Simulation summary

* AlCu2Zr5 (#139), (100) slab, 10.7 Å slab: DFT-r2SCAN mean distance to the nearest neighbour 2.788 Å, distance between the film's outermost nuclei 8.757 Å, shortest distance between two atoms 2.654 Å
* PtCo4 (#87), (110) slab, 12.0 Å slab: DFT-PBEsol mean distance to the nearest neighbour 2.414 Å, distance between the film's outermost nuclei 10.91 Å, shortest distance between two atoms 2.333 Å